Calculated properties

rev-vdW-DF2//r²SCAN+rVV10 predicts that the reaction MoCl5 → MoCl5* (between the inhibitors) at a full inhibitor layer of aniline (bound by aniline → C6H6N* + ½ H2; 4.5 per nm²) on TiN(100) (clean surface) (simulation cell cross-section 1.78 nm²) (remark: not checked against measurements; its electronic state is in doubt; the adsorbed precursor is ionized, so this holds only at about one per cell; the top may be a constrained point on the way into the layer) has an activation barrier (from the adsorbed state) of 1.50 eV.
r²SCAN+rVV10 on rescaled r²SCAN geometries predicts that F trapped at a vacancy of Al in gold dialuminide (Fm3̄m, no. 225) (F coordinated by 1 Al, vacancy formation energy included, F from HF releasing H₂, removed Al referenced to elemental Al) (remark: not checked against measurements; it has a very soft mode at the vacancy, so its vibrations are rough) has a solution energy (with zero-point energy from r2SCAN) of 1.88 eV.
B2GP-PLYP-D3(BJ)//ωB97X-D3(BJ) predicts that electron-attachment-induced OAc loss from gas-phase SiH₃(OAc) giving SiH₃⁻ (remark: not checked against measurements) has a thermochemical threshold energy at 0 K of 3.59 eV.
r²SCAN + T-matrix and Boltzmann transport predicts that La incorporated on the Ga sublattice in monoclinic gallium sesquioxide (oct. Ga site, uncharged, defect conc. 1E20/cm³, direction-averaged) (remark: this method missed its lab check) has a lattice thermal conductivity at 300 K (with only the defect's mass change) of 17.2 W/(m K) and a lattice thermal conductivity at 300 K (with only the defect's force-constant change) of 13.7 W/(m K).
r²SCAN+rVV10 predicts that a freestanding (001)-oriented monoclinic HfO₂ (P21/c) thin film with a thickness of 6 cation layers (H₂O adsorbed on both faces, 3 per 26 Å² on each) (remark: not checked against measurements; some molecules are loosely bound and turn easily; sensitive to the arrangement of H; the k-mesh can miss a band edge) has an ionisation energy (mean of both faces) of 7.08 eV, an electron affinity (mean of both faces) of 2.40 eV and a calculated band gap (counting any surface states) of 4.67 eV.
rev-vdW-DF2 gives the reaction SiHN(CH3)2* → N(CH3)2* + SiH* on Si-terminated C54-TiSi2(111) a N-Si distance in the transition state (breaking bond) of 2.37 Å, a magnitude of the transition state's imaginary frequency (rigid slab) of 126 cm-1, a net Bader charge on the adsorbate in the transition state of -0.65 e and a zero-point correction to the forward barrier of -0.05 eV.
B2GP-PLYP-D3(BJ)//ωB97X-D3(BJ) gives the gas-phase ion-pair formation e⁻ + WF5(OSiMe3) → WF5⁻ + OSiMe3⁺ (rearranged) + e⁻ (remark: not checked against measurements) a thermochemical threshold energy at 0 K of 8.57 eV.
B3LYP-D4/C-PCM gives aqueous Si(SiH3)(NH2)2-NHSiH3 (before any attack on the bond shown by the dash) a Si-N distance (bond to the leaving group) of 1.729 Å.
r²SCAN on HSE06 geometries gives interstitial H next to interstitial H in 4H-SiC (P63mc) (4H polytype, charge -1, spin 1/2, about C1 symmetry, nucleus: Si with 4 C at 1.89 to 1.90 Å and 1 H at 1.95 Å, 1.95 Å from the atom with the most spin) (remark: this charge is never the stable one; the isotropic part lacks core polarization) an isotropic ²⁹Si hyperfine coupling a of -30.0 MHz and an axial ²⁹Si hyperfine coupling b (A∥ = a + 2b) of 0.81 MHz.
PBEsol gives substitutional Ti on Si sites at the (110) twin boundary of MnP-type NiSi (A = 0.68 nm² per solute) (remark: not checked against measurements) a segregation energy from a substitutional site in bulk NiSi (negative if bound) (most stable site) of -0.93 eV.
r²SCAN+rVV10 predicts that a freestanding (111)-oriented monoclinic Hf₀.₅Zr₀.₅O₂ (P21/c) thin film with a thickness of 4 cation layers (plane-by-plane Hf/Zr ordering, uncovered surfaces) (remark: not checked against measurements) has a spacing between cation layers 1 and 2 (counted from the surface, mean of both faces) of 2.822 Å and a spacing between cation layers 2 and 3 (counted from the surface, mean of both faces) of 2.835 Å.
rev-vdW-DF2//r²SCAN+rVV10 predicts that the reaction SiHCl3 → SiCl3* + H* on dried amorphous SiO₂ with 1.4 × 10¹⁴ free OH/cm² and strained, exposed surface Si (simulation cell cross-section 1.45 nm²) (remark: not checked against measurements; one patch of a glass that a learned potential made; the slab has a lower form) has a reaction energy (from the separated reactants to the adsorbed products) of -1.50 eV.
ωB97M-V/SMD//B3LYP-D4 gives the aqueous cleavage of the Si-O bond of Si(OH)3-OSiH3 (a cluster model of SiO2) by water (helped by H3PO4) (3 further explicit waters, etchant at 1 mol/L, associative path) (remark: this method missed its lab check; in ωB97M-V/SMD it lies below a neighboring minimum, so is no barrier from that side) a Gibbs energy of the third transition state relative to the separated reactants (H transfer, 25 °C) of 77.0 kJ/mol and a Gibbs energy of the fourth transition state relative to the separated reactants (Si-O breaks, 25 °C) of 82.8 kJ/mol.
r²SCAN+rVV10 gives an isolated Mo adatom on 2 ML of pseudomorphic Ir on Rh(111) (remark: not checked against measurements; the program warned about an electronic state; the slab's magnetism may be an artefact; the added element's arrangement is assumed) a hopping diffusion barrier in the easiest direction of 0.554 eV.
r²SCAN+rVV10 gives one Ne atom in hydrogenated a-SiC containing 42 atom % H (Si₄₀C₄₄H₆₀ supercell) (energetically preferred site in one glass model, centered 2.33 Å from the nearest atom of the unperturbed network, closest approach Ne–H at 2.38 Å, guest at rest) (remark: the glass is a bond-switching model) a harmonic wavenumber of the guest with the glass held still (highest mode) of 120 cm-1, a harmonic wavenumber of the guest with the glass held still (2nd highest mode) of 90 cm-1 and a harmonic wavenumber of the guest with the glass held still (3rd highest mode) of 40 cm-1.
PBEsol ΔSCF on r²SCAN+rVV10 geometries predicts that a surface Si atom (bonded to 4 N; 1.4 Å below the surface's top heavy atom; one of 9 alike) of (0001)-oriented β-Si₃N₄ with surface concentrations of 6.0 × 10¹⁴ NH₂/cm² and 6.0 × 10¹⁴ NH/cm² (remark: its lab check passed, but had no case like this) has a core-level Si 2p3/2 binding energy (from the vacuum level, calibrated to one measured line) of 104.71 eV and a core-level Si 2p3/2 binding-energy shift (relative to the substrate's own line) of 0.16 eV.